Simulation summary

We ran DFT (PBEsol) on Li<sub>2</sub>TaNbO<sub>6</sub> (C2/m) (+2.4% uniaxial strain parallel to [100]) and found that its energy relative to the unstrained cell is 3.154 meV/atom and its uniaxial stress, positive in tension is 3.843 GPa.